DFT results

compound & system & functional & remark & result \\
\hline
arsenic vacancy near the HfO$_{2}$/GaAs(110) interface & d = 7.1 Å from interface 1 on the GaAs side, upper GaAs (110) face contacting HfO$_{2}$, 4×Ga coordination & r2SCAN meta-GGA & one site in one model; one charge is only metastable; the defect moves or rebonds away from this site; the same calculation in HSE06 missed its lab check & ε(-1/-2) − E$_{VBM}$, GaAs 0.89 eV \\
As_Ga close to the Al$_{2}$O$_{3}$–GaAs(001) interface, GaAs As-terminated & d = 2.5 Å from interface 2 into GaAs, bottom As-terminated (001) face of GaAs facing Al$_{2}$O$_{3}$, 4-fold As coordination & r2SCAN meta-GGA & one site in one model; one charge is only metastable; the same calculation in HSE06 missed its lab check & ε(+2/+1) − E$_{VBM}$, GaAs -0.13 eV; ε(+2/0) − E$_{VBM}$, GaAs -0.10 eV; ε(+1/0) − E$_{VBM}$, GaAs -0.07 eV \\